Simulation summary

With r²SCAN on PBEsol geometries, we obtain for V_W at the ⟨100⟩ edge dislocation in W (Im-3m, #229) (b = ⟨100⟩, line direction ⟨011⟩, slip plane (011), defect spacing of 8.9 Å along the line) (remark: this method missed its lab check) a binding energy to the dislocation (positive if they attract) of 2.86 eV.
With ωB97M-V/SMD//B3LYP-D4, we obtain for the aqueous cleavage of the Si-O bond of Si-OH at a corner of the cage Si4O6, whose other corners bear H (a cluster model of SiO2) by HF (extra explicit waters: 3, etchant: 1 M, mechanism: associative) (remark: this method missed its lab check) a gas-phase electronic part of the Gibbs energy barrier at 25 °C of -12.0 kJ/mol, a continuum solvation part of the Gibbs energy barrier at 25 °C of -1.2 kJ/mol, a zero-point part of the Gibbs energy barrier at 25 °C of 5.2 kJ/mol, a thermal enthalpy part of the Gibbs energy barrier at 25 °C of -0.2 kJ/mol and an entropic (-TΔS) part of the Gibbs energy barrier at 25 °C of 53.0 kJ/mol.
With r²SCAN, we obtain for Na on Al's site in RhAl (Pm-3m) a Bader charge of Na of 0.75 e, a magnetic moment of Na of 0 μB, a relaxation volume of 2.7 Å³, a shortest Na-Rh distance of 2.66 Å and a shortest Na-Al distance of 2.96 Å.
With PBEsol on r²SCAN+rVV10 geometries, we obtain for an unsupported 6-cation-layer HfO<sub>2</sub> (101) slab cleaved from the tetragonal P42/nmc phase (indexed using lattice parameters 3.6, 3.6 and 5.2 Å, nothing adsorbed, 2 Lu-for-Hf substitution(s) with 1 O vacancy per 45 Å² cell, dopants at the film center) (remark: not checked against measurements; includes the doped film's leaving its phase) a solution energy (taking up bixbyite Lu2O3 and giving off monoclinic HfO2) of -0.481 eV per Lu and a magnitude of the change on doping in the vacuum-level step of 0.94 eV.
With r²SCAN, we obtain for cleavage through a sheet of Mo on Rh sites in the (111) plane of Rh (Fm-3m) (4.0 Mo per nm² or 1 per 4 primitive cells of the plane, neutral cell, cut between atomic planes 2.19 Å apart, with Mo on the relaxed surface after cleaving) (remark: r2SCAN probably overstates the clean faces' magnetism) a Bader charge of Mo of 0.90 e, a shortest Mo-Rh distance of 2.578 Å and a height of Mo above the outermost host atom of -0.09 Å.
With rev-vdW-DF2, we obtain for the reaction Ru(Me-amd)2(CO)2* → Ru(Me-amd)2(CO)* + CO* on Ru(10-15) precovered with 5.9 Al per nm² (1.69 nm² cell, Me-amd: N,N'-dimethylacetamidinate) (remark: this method missed its lab check on clean surfaces' barriers; only an estimate, as no saddle converged; it binds differently on the clean surface; further bonds break past the saddle) an energy of the transition state less that on the clean surface, both relative to the gas of 1.45 eV.
Calculations on Co-for-Sc substitution at the CSL interface of Al<sub>3</sub>Sc(111) and WC-type TaN(0001) (Ta-terminated) (solute coverage 1 atom per 0.87 nm², 1:4 coincidence cell, 0° rotation, TaN strained -1.6% and -1.6%) with RPBE (remark: not checked against measurements; an idealized interface, with no sites tried inside the TaN) yield a segregation energy from a substitutional site in bulk Al3Sc (negative if bound) (most stable site) of -0.40 eV.
Calculations on one extra Ge atom in porous carbon-doped silicon oxide (SiCOH) with two methyl groups for each three Si (charge state 0, averaged over cells) with PBEsol on r²SCAN geometries (remark: not checked against measurements; the glass is a bond-switching model) yield a barrier to migrate 10 Å from its lowest site of 2.61 eV.
Calculations on CHF<sub>3</sub> adsorbed on the clean Pd(111) surface (molecular adsorption, coverage 0.95 nm⁻²) with r²SCAN+rVV10 yield a net Bader charge on the adsorbate of -0.04 e and a work function change on adsorption of 0.12 eV.
Calculations on interstitial H in a non-crystalline In-Sn-Zn mixed oxide (In:Sn:Zn = 4:1:1 by moles of metal) (150-atom cell, configuration 1) with DD-PBE0 (remark: a learned potential made the glass; not checked against measurements) yield a transition level below conduction band (+1/-1, between each charge's most stable site, counting only the hydride at -1) of -0.90 eV and a transition level below conduction band (+1/-1, between each charge's most stable site) of -0.55 eV.
With r²SCAN, we obtain for the Ca<sub>Rh</sub> defect in Rh1 Si1 (Pnma, #62) a Bader charge of Ca of 1.21 e, a magnetic moment of Ca of 0 μB, a relaxation volume of 13.1 Å³, a shortest Ca-Si distance of 2.64 Å and a shortest Ca-Rh distance of 2.81 Å.
Calculations on the reaction Hf* + 4 F* + 3 CF3COOH(g) → Hf vacancy + HfF(CF3COO)3(g) + 3 HF(g) at a top Hf atom (originally bonded to 6 F; already out on the surface, 6.3 Å from its lattice site) on fluorine-terminated m-HfO<sub>2</sub>(-111) with a F surface density of 18.3 nm⁻² (on a reconstructed surface, cell area 1.31 nm²) with HSE06-D3(BJ)//r²SCAN+rVV10 (remark: r2SCAN+rVV10 missed its lab check on which materials etch; the surface has many rebuilt forms, and lower ones may exist; the surface is metastable, as it has a lower form) yield an overall reaction energy per atom removed of 3.00 eV.
With HSE06 on r²SCAN geometries, we obtain for an O atom (bonded to 1 In, 1 Ga and 1 Zn; 3.60 Å from the defect) at an O vacancy holding two H (charge 0; as two H on metals; the missing O was bonded to 1 Ga and 3 Zn; nearest metals Zn at 1.7 Å, Zn at 2.0 Å, Ga at 2.3 Å, Zn at 2.9 Å and Ga at 3.2 Å) in amorphous InGaZnO_x (In/Ga/Zn molar ratio 1/3/2) (remark: such values missed their lab check; a learned potential made the glass) a quadrupole coupling C_Q of ¹⁷O of 5.70 MHz.
With HSE, we obtain for an O vacancy with one H 2.8 Å away (charge 0; as H on metal; the missing O was bonded to 1 In, 1 Ga and 2 Zn; the metals nearest to the vacant site are Ga at 2.0 Å, In at 2.0 Å, Zn at 2.2 Å, Zn at 2.5 Å and In at 3.6 Å) in amorphous In-Ga-Zn oxide (In:Ga:Zn = 3:2:1) (remark: not checked against measurements; a learned potential made the glass; it may ionize in a larger cell) an energy relative to the mean of the two neighbouring charge states (positive if this form is never stable) of 1.13 eV.
With harmonic transition-state theory on optB88-vdW//rev-vdW-DF2, we obtain for the SiHCl<sub>2</sub>–H bond-breaking step SiH<sub>2</sub>Cl<sub>2</sub>* → SiHCl<sub>2</sub>* + H* on Si-terminated NiSi<sub>2</sub>(111) with 1.7 PF<sub>3</sub> nm⁻² preadsorbed (surface cell area 1.15 nm²) (remark: the same calculation in rev-vdW-DF2 missed its lab check on clean surfaces' barriers; an adsorbed state may be short-lived) a log10 of the forward rate constant in s⁻¹ (200 °C) of 7.6, a log10 of the forward rate constant in s⁻¹ (300 °C) of 8.4, a log10 of the forward rate constant in s⁻¹ (400 °C) of 8.9 and a log10 of the backward rate constant in s⁻¹ (300 °C, per site at unit coverages) of 1.3.
Calculations on a single CuInP<sub>2</sub>S<sub>6</sub>-type layer of CuInP<sub>2</sub>Se<sub>6</sub> (+4% equibiaxial strain, geometry optimization from a polar initial guess, dipole moment upward) with HSE06 on r²SCAN+rVV10 geometries (remark: not checked against measurements) yield an out-of-plane 2D polarization (positive upward) of 3.35 pC/m and an electrostatic potential step (vacuum above minus below) of 0.378 V.
Calculations on Zr on Sc's site next to a vacancy of Sc in cubic Sc2O3 (Ia-3) (in the lowest form on its migration path) with GGA-PBEsol (remark: a rival form or path lies close; not checked against measurements) yield a relaxation volume (charge -2, Fermi level at the valence band top) of 8.6 Å³ and a relaxation volume (charge -2, Fermi level at the conduction band bottom) of 6.7 Å³.
With LAK on r²SCAN geometries, we obtain for an O atom (bonded to 2 Ga and 1 Zn; 2.62 Å from the defect) at an O vacancy (charge +2; the missing O was bonded to 3 Ga and 1 Zn; nearest metals Ga at 1.9 Å, Ga at 2.3 Å, Zn at 2.5 Å, Ga at 2.8 Å and Ga at 3.0 Å) in amorphous Ga-Zn-O with Ga:Zn = 5:1 (remark: such values missed their lab check; a learned potential made the glass; includes a lasting rearrangement of the glass) a quadrupole coupling C_Q of ¹⁷O of 4.30 MHz.
With r²SCAN on r²SCAN+rVV10 geometries, we obtain for a Cl atom (bonded to Mo) of intact adsorbed MoCl5 on amorphous Al<sub>2</sub>O<sub>3</sub> bearing 7.2 OH groups per square nanometer (at a coverage of 0.90/nm²) (remark: one small patch, and a learned potential made the glass; the surface is metastable, as it has a lower form; less sure, as electrons probably drifted into a level that the hole pulls down) a Bader charge of Cl (with the core hole, counting its charge) of 0.13 e and an adsorbate's gain of Bader electrons with the core hole (which overstates the charge transfer) of 0.28.
Calculations on Sb on Zn's site in wurtzite ZnO (P63mc) (net spin 1 μB at charge +2 and 0 μB at charge +1) with HISS (remark: one charge is never the lowest (negative U); this method missed its lab check) yield a transition level above valence band (+2/+1) of 1.94 eV and a transition level below conduction band (+2/+1) of 1.52 eV.
With RPBE ΔSCF on r²SCAN+rVV10 geometries, we obtain for an O atom (bonded to W) of intact adsorbed WOCl4 on Ir(111)-(2×2)-O (θ = 1/4, fcc sites) (at a coverage of 0.98/nm²) (remark: its lab check passed, but had no case like this; partly dissociated, with a bond stretched by over 18%; at best metastable, as a reacted form is lower; a bond of the surface opens) a core-level O 1s binding energy (from the Fermi level, calibrated to one measured line) of 529.86 eV.
With rev-vdW-DF2//r²SCAN+rVV10, we obtain for the etch step (*O)Si(OH)3 + H2O(g) + H2O(g) → *OH + H2O(g) + Si(OH)4(g) (H2O breaking the last Si-O back bond, with a second H2O as the proton's relay; once the site has reacted with 2 H2O) on amorphous SiO<sub>2</sub> surface bearing 4.1 OH per square nanometer (initial d(Si-O) = 1.62, 1.63, 1.63, 1.63 Å at the reacting Si, 1.63 Å bond broken, cell area 1.45 nm²) (remark: not checked against measurements; one patch of a glass that a learned potential made; one site of one small amorphous model; the surface is metastable, as it has a lower form) a co-adsorption energy of both molecules before reaction (negative if bound) of -1.40 eV, a reaction energy (from the separated reactants to the separated products) of 0.70 eV, a reaction energy (from the separated reactants to the adsorbed products, before desorption) of -0.96 eV and a desorption energy of both gaseous products of 1.66 eV.
Calculations on the Zr-N bond-breaking reaction in wet etching of an oxidized zirconium nitride surface (modeled as the cluster Zr(OH)<sub>3</sub>-NH<sub>2</sub>) by aqueous HCl (extra explicit H2O: 3, etchant: 1 mol/L, preassociated, pathway: metal binds incoming ligand first) with ωB97M-V/SMD//B3LYP-D4 (remark: this method missed its lab check; includes the metal's uptake of water; the metal may hold too few waters) yield an electronic energy of the second transition state relative to the separated reactants (Zr-O forms and Zr-N breaks) of -149.7 kJ/mol.
With r²SCAN, we obtain for grain-boundary Cu in bcc Ta, S3 (112)[1-10] symmetric tilt boundary (A = 0.80 nm² per solute) (remark: this method missed its lab check) a segregation energy from a substitutional site in bulk Ta (negative if bound) (most stable site) of -0.07 eV.